Simulation summary

According to r2SCAN meta-GGA, LiV3N4 (Cmmm) (no spin) has a shear modulus of 196 GPa and a Young's modulus of 476 GPa.
At the DFT (PBEsol) level, NaPd3Si2 (sodium palladium silicide) (Imma) shows a shear modulus of 54 GPa and a Young's modulus of 141 GPa.
According to r²SCAN+U, Nd2CoAlO6 (neodymium cobalt aluminum oxide) (R-3) has a shear modulus of 115 GPa and a Young's modulus of 290 GPa.
According to r2SCAN meta-GGA, the Dy-Pt-Be compound DyPt2Be3 (P6/mmm) has a shear modulus of 64 GPa and a Young's modulus of 168 GPa.
According to r²SCAN+rVV10, PbO (Ibam) has a shear modulus of 14.9 GPa and a Young's modulus of 38 GPa.
At the r2SCAN meta-GGA level, Cu2O (copper oxide) (Pn-3m) shows a shear modulus of 7 GPa and a Young's modulus of 22 GPa. In experiments on it, the shear modulus is 10.35 GPa (cuprite) and the Young's modulus is 30.12 GPa (cuprite).
According to r2SCAN meta-GGA, LiTi3N4 (R-3m) has a shear modulus of 130 GPa and a Young's modulus of 318 GPa.
At the r2SCAN meta-GGA level, the Tm-Zn compound TmZn3 (Pnma) shows a shear modulus of 49 GPa and a Young's modulus of 124 GPa.
At the r2SCAN meta-GGA level, CsTaB2O6 (P-62m) shows a shear modulus of 34 GPa and a Young's modulus of 94 GPa.
At the r²SCAN+rVV10 level, ScInO2 (scandium indium oxide) (R-3m) shows a shear modulus of 71 GPa and a Young's modulus of 181 GPa.
At the r²SCAN+rVV10 level, NaTaKr2Cl6 (Fm-3m) shows a shear modulus of 6.3 GPa and a Young's modulus of 16.6 GPa.
At the r2SCAN meta-GGA level, LiBiO3 (Pnma) shows a shear modulus of 69 GPa and a Young's modulus of 169 GPa.
According to r2SCAN meta-GGA, Na2Sr2Ti4VSi2O16(PO4) (C2) has a shear modulus of 47 GPa and a Young's modulus of 122 GPa.
According to r2SCAN meta-GGA, PdAu2O4 (palladium gold oxide) (I41/a) has a shear modulus of 48 GPa and a Young's modulus of 131 GPa.
At the r2SCAN meta-GGA level, GeF2 (Pnma) shows a shear modulus of 10 GPa and a Young's modulus of 25 GPa.
According to r2SCAN meta-GGA, the Nb-Re compound Nb3Re (Immm) has a shear modulus of 85.4 GPa and a Young's modulus of 227 GPa.